| formula | space group | system | functional | surface energy [J/m2] |
|---|---|---|---|---|
| YTi2Ir2 (103) | I4/mmm, No. 139 | - | r2SCAN | 1.82 |
| BaSn3O4 | P-62c | (10-12) surface | r2SCAN | 0.62 |
| Bi4SnTe7 | P-3m1 | (10-14) surface | r²SCAN+rVV10 | 0.41 |
| chromium germanium carbide MAX phase (10-11) | P63/mmc, No. 194 | - | r2SCAN | 1.71 |